Simulation summary

Calculations on MoWO5 (space group I4mm) with PBEsol yield a volume of 18 Å³/atom.
With PET-OMat-S (machine-learned potential), we obtain for the Mg-Nb-Pd-Au compound Mg4Nb2PdAu5 (space group I4/mmm, No. 139) a volume of 17 Å³/atom.